Crystal & Symmetry & System & Method & Remark & Result \\
\hline
SrLa$_2$Hg$_3$ & P4/mmm & +4.5% shear strain between [100] and [001] & PBEsol & - & lowest optical phonon at the zone centre (negative if imaginary) 38.15 cm⁻¹ \\
Zn$_2$GeSiSbP$_3$ & P1 & on the lattice of Zn2SnSiSbP3 & PBEsol & doubtful & static dielectric constant 17 \\
AlGa$_2$PAs$_2$ & I-4m2 & +1% uniaxial strain along [100] & BLYP & - & calculated smallest direct gap 1.164 eV \\
Ag$_2$Cu$_2$TiS$_4$ & I-42m & - & PBEsol & - & elastic Debye temperature 289.3 K \\